Computed values

crystal	case	method	remark	result
β-Ga2O3 (C2/m) with Ge on 2.5% of the Ga sites (9.5×10²⁰ cm⁻³)	periodic array of neutral dopants, site beside 4 O, at the undoped r2SCAN lattice, site symmetry m	DFT (r2SCAN)	not checked against measurements; another form is close in energy, and other methods may prefer it	mean nearest-neighbor distance of Ge 1.777 Å; shortest nearest-neighbor distance of Ge 1.768 Å; longest nearest-neighbor distance of Ge 1.789 Å; displacement of Ge from the lattice site 0.01 Å; mean nearest-neighbor distance of the replaced atom in the undoped host 1.847 Å; mean linear lattice strain if the cell were freed 0.177 %
germanium-doped P6₃mc GaN with 2.08% substitution on the gallium sublattice (9.2×10²⁰ dopant atoms/cm³)	periodic dopant array, charge state q = 0, cell fixed to the undoped r2SCAN lattice, local symmetry 3m	DFT (r2SCAN)	not checked against measurements	mean nearest-neighbor distance of Ge 1.887 Å; shortest nearest-neighbor distance of Ge 1.885 Å; longest nearest-neighbor distance of Ge 1.892 Å; displacement of Ge from the lattice site 0.00 Å; mean nearest-neighbor distance of the replaced atom in the undoped host 1.948 Å
Ge-doped Si (Fd-3m, 3.9×10²⁰ cm⁻³, 0.781 at.% substitutional Ge)	periodic dopant array, charge state q = 0, cell fixed to the undoped r2SCAN lattice, local symmetry -43m	DFT (r2SCAN)	not checked against measurements	mean nearest-neighbor distance of Ge 2.392 Å; displacement of Ge from the lattice site 0.00 Å; mean nearest-neighbor distance of the replaced atom in the undoped host 2.357 Å